Simulation summary

Q: What does r2SCAN meta-GGA give for tantalum substituting for hafnium paired with silicon substituting for hafnium in o-HfO2 (#29) (most stable geometry for each charge state) (remark: not checked against measurements)?
A: The lowest principal elastic dipole moment at charge +1 and E_F = E_v (positive sign: defect expands the lattice) is -14.9 eV, the elastic dipole tensor, middle principal component, q = +1, E_F at VBM, positive if the defect expands the lattice is -4.0 eV and the P_max(q = +1, E_F = E_VBM), largest eigenvalue of the elastic dipole tensor (positive = expansion) is 7.3 eV.

Task: estimate the HSE06 hybrid DFT result for Hf on Al's site next to a vacancy of Al in theta-Al2O3 (C2/m) (in its lowest form at each charge) (remark: the spin is unsure; the supercell may bias an open shell's anisotropy; not checked against measurements).
Answer: P_min (q = 0), lowest principal value of the elastic dipole tensor P_ij (P > 0 for expansion) -2.5 eV, middle principal value of the elastic dipole tensor P_ij at q = 0 (positive = expands the crystal) 3.4 eV and largest eigenvalue of the defect force-dipole tensor at charge 0 (positive when the defect expands the lattice) 19.6 eV

Task: estimate the r2SCAN meta-GGA result for Be on Al's site next to Zr on Al's site in wurtzite AlN (P63mc) (in its lowest form at each charge) (remark: not checked against measurements).
Answer: P_min (q = 0), lowest principal value of the elastic dipole tensor P_ij (P > 0 for expansion) 0.1 eV, middle principal value of the elastic dipole tensor P_ij at q = 0 (positive = expands the crystal) 7.5 eV and largest eigenvalue of the defect force-dipole tensor at charge 0 (positive when the defect expands the lattice) 8.0 eV

Q: What does DD-r2SCAN give for a carbon monovacancy paired with titanium substituting for silicon in 4H-SiC (#186) (most stable geometry for each charge state) (remark: not checked against measurements)?
A: The lowest principal elastic dipole moment at charge +1 and E_F = E_v (positive sign: defect expands the lattice) is -2.2 eV, the elastic dipole tensor, middle principal component, q = +1, E_F at VBM, positive if the defect expands the lattice is -1.0 eV and the P_max(q = +1, E_F = E_VBM), largest eigenvalue of the elastic dipole tensor (positive = expansion) is 7.9 eV.